Ta2Ag3Pd [No. 6] by SevenNet-0 (machine-learned potential) => ΔHf 0.2 eV/atom
Ba2CuAu [No. 194], [1-100] axis strained by +1.5%, remaining dimensions unchanged by HSE06 hybrid DFT => calculated bandgap 0.0 eV
Ca4PBiBrCl [No. 10] by WC (remark: doubtful: it includes the strain energy of another functional's geometry) => alloy formation enthalpy from the P2/m parent compounds Ca4PBiBr2 and Ca4PBiCl2 10.80 meV/atom
CoMoF6 [No. 148] by PET-OMat-S (machine-learned potential) (remark: not the ground state) => stiffness matrix element C44 34.06 GPa, VRH Poisson's ratio 0.169, longitudinal acoustic velocity (polycrystalline average) 3.786 km/s, transverse elastic wave velocity in the polycrystal 2.389 km/s, Debye temperature from elastic constants 321.2 K
1T-HfS2 [No. 164], external pressure of 2 GPa by HSE06+D3 => lowest ω_opt(Γ) (< 0 if imaginary) 165.6 1/cm
CsRbOsO2F4 [No. 8] by r2SCAN meta-GGA => crystallographic density Dx 5.376 g cm⁻³, average nearest-neighbour interatomic distance 2.139 Å, lattice constant a 10.42 Å, cell parameter along the b axis 6.255 Å, c-axis length 4.895 Å, lattice parameter β (conventional cell) 90.64 °
In6NPSb4 [No. 25] by DFT-LDA => DOS within ~0.4 eV of EF 0.134 states/eV per atom
Sc3InB4 [Pmmm] by HSE06 hybrid DFT => compression modulus 135 GPa
Zr4SiGe3Te2Se2 [Fmm2] by HSE06 hybrid DFT => volume 21 Å3/atom
Ca3Cd [No. 221] by PET-OMat-S (machine-learned potential) => volume 34 Å3/atom
Ga3BP4 [No. 160] by optB88-vdW => mh* (harmonic average over directions) 0.213 m₀
Ni3Si [Pm-3m] by WC => DOS within ~0.2 eV of EF 0.555 states/eV per atom, average Fermi velocity 1.506 10⁵ m/s
Ca4TeSeF4 [No. 65], under biaxial strain of +1% in the (001) plane by r2SCAN meta-GGA (remark: without LO-TO splitting) => highest Γ-point phonon frequency 375 1/cm
TiZn2Si [No. 123], under biaxial strain of +2% in the (001) plane by MACE-MPA-0 (machine-learned potential) => E_strain 7.961 meV/atom, mean biaxial stress (tension positive) 4.289 GPa
HfZrTiS6 [No. 156] by DD-r2SCANH => calculated min. direct gap 1.262 eV
CoI3 [No. 148] by r2SCAN+rVV10 (remark: without LO-TO splitting) => highest Γ-point phonon frequency 249 1/cm
Ti6AgTe2 [No. 189] by AM05 => calculated bandgap 0.0 eV
K3InI4 [No. 139], uniaxially strained by +3% along [100] by r2SCAN meta-GGA => ε∞ (isotropic average) 3.489, directionally averaged long-wavelength refractive index 1.868
ZnS [No. 156], under biaxial strain of +1.6% in the (0001) plane by HSE06 hybrid DFT => calculated min. direct gap 3.260 eV; vs measured: unstrained ZnS (sphalerite, F-43m): band gap = 3.67 eV
CsVOBrCl3 [No. 1], under biaxial strain of -1% in the (100) plane by r2SCAN meta-GGA => longest Cl bond length in the first coordination shell 2.290 Å, (100) out-of-plane strain 1.120 %
Ti4Zn3 [P6/mmm] by GGA-PBEsol => compression modulus 124 GPa
NaGeO6I [No. 149], (0001) biaxial strain, ε∥ = -3%, ε⊥ = 0 by PET-OMat-S (machine-learned potential) => lowest ω_opt(Γ) (< 0 if imaginary) 154.2 1/cm
Mg3BN3 [No. 194], external pressure of 4 GPa by r2SCAN meta-GGA => calculated bandgap 1.9 eV
Sn5Pb3Si2 [Cm] by GGA-PBEsol => DOS within ~0.2 eV of EF 0.138 states/eV per atom